First-principles data

- BaGeP₂ (110) surface (space group No. 122), 20.3 Å thick film: HISS theoretical energy gap 1.56 eV
- Mg₂Cd₃ZnS₆ (space group No. 156), indium at the cadmium position (site 1 of 3), substituted fraction x = 1/12: N12 (remark: doubtful: the moment doesn't fit the electron count, so bands are partly filled on this k-mesh) net μ_spin per cell 0.741 μB, largest atomic spin magnetic moment 0.151 μB
- TaSiC₂ (space group No. 8): PBEsol density of states N(E) averaged over approximately EF ± 0.4 eV 0.322 states/eV per atom
- Ti₃AgCu₄ (space group No. 25), gold at the silver position, substituted fraction x = 1/4: optB88-vdW density of states N(E) averaged over approximately EF ± 0.4 eV 0.851 states/eV per atom
- Au₄InSb (space group No. 13), cadmium at the gold position (site 1 of 2), substituted fraction x = 1/16: SCAN+rVV10 (remark: doubtful: it includes the strain energy of another functional's geometry) substitutional energy -0.14 eV
- ordered Zr₀.₅Ti₀.₅AsTe (100) surface (space group No. 44), 7.2 Å thick film: PBEsol avg. NN distance rNN 2.659 Å, extent of the slab's atomic coordinates along the surface normal 6.310 Å, minimum nearest-neighbour distance 2.565 Å
- Au₈Ga₃Sn₂ (100) surface (space group No. 12), 20.0 Å thick film: BEEF-vdW vacuum work function 4.66 eV
- CaSc₄Pd₅ (110) surface (space group No. 123), 9.4 Å thick film: vdW-DF3-opt2 (remark: doubtful: it includes the strain energy of another functional's geometry) γ_surf 1.29 J m⁻²
- Nb₂CSe₂ (space group No. 164), free-standing 2D crystal, number of layers: 2: HSEsol density of states N(E) averaged over approximately EF ± 0.2 eV 0.170 states/eV per atom
- Sr₄BiBr₅ (space group No. 12): r2SCAN+D4 hole effective mass (harmonic mean over directions) 0.527 mₑ
- Ta₂Nb₃Te₄ (space group No. 8): MACE-MPA-0 (machine-learned potential) K0 88 GPa
- K₂Ca₂SbBi (space group No. 99), neutral antimony-on-bismuth antisite defect, pure-element reservoirs, 24-atom supercell: PBEsol ΔEf -0.27 eV
- LaRhAgGa₂ (space group No. 67), gold at the silver position, substituted fraction x = 1/6: PBEsol density of states N(E) averaged over approximately EF ± 0.4 eV 0.543 states/eV per atom
- MgZnAl (space group P31m), neutral Al-on-Zn antisite (next to 3 Al and 6 Mg), 27-atom cell, from the pure elements: optB88-vdW (remark: doubtful: it includes the strain energy of another functional's geometry) ΔEf 0.43 eV
- PbAlO₃ (space group No. 221): HSE06 K0 190 GPa
- Au5Cu6Zn (space group Immm), (001) surface, 11.8 Å film: PBEsol vacuum work function 4.93 eV
- Sr₂BiF₂, thin film exposing the (101) face, ca. 8 Å thick, in the ordered crystal's own setting, outermost F sites occupied by H: PBEsol (remark: doubtful) density of states N(E) averaged over approximately EF ± 0.2 eV 0.309 states/eV per atom
- Co₂N (dicobalt nitride) (space group No. 162), (11-20)-oriented surface, 6.9 Å thick film: WC (remark: doubtful) net magnetic moment μ 0.11 μB/atom
- AgZnGaS₃ (space group No. 8): LDA theoretical energy gap 0.47 eV
- ordered Cu₂ZrTe₂.₅S₀.₅ (space group No. 8): HSE06 theoretical energy gap 0.66 eV
- CoRh15Al16 (space group Fm-3m): r2SCAN+rVV10 density of states N(E) averaged over approximately EF ± 0.4 eV 0.305 states/eV per atom
- Ag₂GeS₃ (100) surface (space group No. 44), 3.8 Å thick film: PET-OMAD-S (machine-learned potential) γ_surf 0.24 J m⁻²
- KFeSe₂ (space group No. 15), titanium at the iron position, substituted fraction x = 1/8: PBEsol substitutional energy -1.95 eV
- YZnAsO (11-20) surface (space group No. 166), 5.9 Å thick film: LDA VBM depth below vacuum 4.38 eV
- V₃Mn₂Al₂ (space group No. 166), neutral vacancy on the aluminum sublattice, 28-atom supercell: r2SCAN (remark: doubtful: the result may have an error that comes from the set-up or the analysis) mean outward relaxation of the nearest neighbours around the defect -0.042 Å
- Y₃PtAl₃Si₂ (10-10) surface (space group No. 189), 5.9 Å thick film: MS-B86bl theoretical energy gap 0.00 eV
- Ge₂SnF₈ (space group No. 12): HSEsol theoretical energy gap 4.42 eV
- MgYSc₂Zn₄ (10-10) surface (space group No. 166), 6.8 Å thick film: HSE06 (remark: doubtful: it includes the strain energy of another functional's geometry) γ_surf 1.33 J m⁻²
- HfTi₂Si₂ (space group No. 127), neutral carbon interstitial, pure-element reservoirs, 30-atom supercell: r2SCAN ΔEf 0.05 eV
- Fe₅GaGe₂ (space group No. 139), neutral vacancy on the iron sublattice (next to 8 Fe), 32-atom supercell: r2SCAN density of states N(E) averaged over approximately EF ± 0.4 eV 0.796 states/eV per atom, spin polarization around the Fermi energy -55.63 %, net μ_spin per cell 41.02 μB, largest atomic spin magnetic moment 2.687 μB
- V5MnFe4 (space group P4/mmm): PBEsol (remark: without LO-TO splitting) ω_max(Γ) 321 cm^-1
- wolframite InTaO4 (space group P2/c), (001) surface, 7.8 Å film: HSEsol theoretical energy gap 4.22 eV